Within r²SCAN+rVV10, the (001) surface of Nb2NiGe2 in C2/m (8.2 Å film) is found to have a workfunction of 4.2 eV. Within DFT-HSE06, a (100) surface slab of Sn4Ir (t ≈ 13 Å, outermost Sn atoms replaced with Pb) is found to have a workfunction of 3.9 eV. Within vdW-DF2, trigonal Ga2V3TaC2(11-20) surface in P3m1, no. 156 (7.4 Å thick film) is found to have a workfunction of 4.3 eV. alpha-tungsten diphosphide(010) surface (6.3 Å thick film) was studied in SOGGA, where its workfunction equals 4.8 eV. A (101) surface slab of Ca4Sr3 (film thickness ~9 Å, {710}-oriented with respect to the parent cubic axes, Y in place of the outermost Ca) was studied in DFT-r2SCAN, where its workfunction equals 2.7 eV. Within DFT-PBEsol, a (010) surface slab of Zn2CuRh3 (approx. thickness: 13 Å, orientation: {110} (parent cubic basis)) is found to have a workfunction of 5.0 eV. trigonal NiSiP2(11-20) surface in P3m1, no. 156 (8.6 Å thick film) was studied in DFT (LDA), where its workfunction equals 5.2 eV. Within WC, cubic AlRhRuTi(110) surface in F-43m, no. 216 (8.5 Å thick film) is found to have a workfunction of 4.5 eV. tetragonal RhNbZr2(110) surface in P4/mmm, no. 123 (11.6 Å thick film) was studied in OFR2, where its workfunction equals 3.9 eV. Within DFT-r2SCAN, a (100) film of Ag4Zn5 (about 8 Å thick ({110} on the underlying cubic axes), with Au for the outermost Ag) is found to have a workfunction of 4.3 eV. rhombohedral AlHf2N(11-20) surface in R-3m, no. 166 (7.9 Å thick film) was studied in DFT-r2SCAN, where its workfunction equals 3.4 eV. rhombohedral SnIn6(10-10) surface in R-3, no. 148 (8.1 Å thick film) was studied in DFT-r2SCAN (remark: doubtful), where its workfunction equals 4.0 eV. Within BLYP, orthorhombic Pt3Fe2(010) surface in Fdd2, no. 43 (6.5 Å thick film) is found to have a workfunction of 4.1 eV. A sheet of GeSeTe in P3m1 (1 layer) was studied in r²SCAN+D3(BJ) (remark: doubtful), where its workfunction equals 5.3 eV. Within DFT-PBEsol, the (010) surface of Mn2B in Fddd (7.1 Å film) is found to have a workfunction of 4.5 eV. hexagonal SnGa2Au2(0001) surface in P63/mmc, no. 194 (6.4 Å thick film) was studied in DFT-PBEsol (remark: doubtful), where its workfunction equals 4.3 eV. Within WC, tetragonal Cu3Pt(100) surface in I4/mmm, no. 139 (3.7 Å thick film) is found to have a workfunction of 4.8 eV. tetragonal Al5NiRu4(101) surface in P4/mmm, no. 123 (11.7 Å thick film) was studied in DFT-PBEsol, where its workfunction equals 3.9 eV. Within DFT-r2SCAN, rhombohedral Co4Rh(10-11) surface in R-3m, no. 166 (6.6 Å thick film) is found to have a workfunction of 4.5 eV. The (11-20) surface of Ca4Ag2ZnGa in R-3m (10.3 Å film) was studied in DFT-PBEsol, where its workfunction equals 3.0 eV. Within rev-vdW-DF2, a (101) film of PtIn2 (about 11 Å thick, with Al for the outermost In) is found to have a workfunction of 4.5 eV. The (100) surface of TaVGe in P4/nmm (5.4 Å film) was studied in DFT-PBEsol, where its workfunction equals 4.5 eV. The (110) surface of Sc3PdNi2 in P4/mmm (6.7 Å film) was studied in DFT-HSE06, where its workfunction equals 3.6 eV. Within DFT-HSE06, the (100) face of orthorhombic MnAl (manganese aluminum) in Pmma, no. 51 (14.9 Å thick film) (remark: doubtful) is found to have a workfunction of 4.7 eV.